First-principles data

| Compound | Space group | System | Theory | Remark | Result |
|---|---|---|---|---|---|
| InAlAsSb | Pmm2 | - | HSE06+D3(BJ) | - | calculated minimum vertical band gap 0.665 eV |
| ordered In0.5Ga0.5S | P-6m2 | - | rSCAN | doubtful: it includes the strain energy of another functional's geometry | E_f -0.73 eV/atom |
| Mg3CoCr8O16 | Cm | - | r2SCAN | - | net magnetic moment μ 0.11 μB per atom |
| PbSi4CGe4 | Imm2 | +3% biaxial strain in the (001) plane | RPBE | - | average DOS within approximately ±0.2 eV of the Fermi level 0.114 states/eV per atom |
| InGaSe2 | R3m | +2% biaxial strain in the (0001) plane, other dimensions held | PBEsol+D3(BJ) | doubtful: the gap is so narrow that the bands may be crossed or inverted | calculated minimum vertical band gap 0.137 eV |
| LuInTa2O8 | P2 | -1.5% biaxial strain in the (001) plane | rSCAN | - | hole effective mass (harmonic mean over directions) 1.534 m_e |
| ordered W0.5Mo0.5Al5 | P312 | - | PBE | - | average DOS within approximately ±0.4 eV of the Fermi level 0.186 states/eV per atom |
| Ca2CdGe | Fmmm | +2% uniaxial strain along [001] | PBE | - | mean atomic volume 26.1 Å³ per atom |